First-principles data

Al9Sr3Ba2 [R-3m, rhombohedral] by DFT (r2SCAN) -> avg. Im ε_inter for λ from 800 to 2500 nm 32
Cu4Sr3Sb4 [Immm, orthorhombic] by DFT (r2SCAN) -> lightness in the CIE L*a*b* color space 74, color coordinate a* 0.00, CIE b* -3, CIELAB chroma C* 3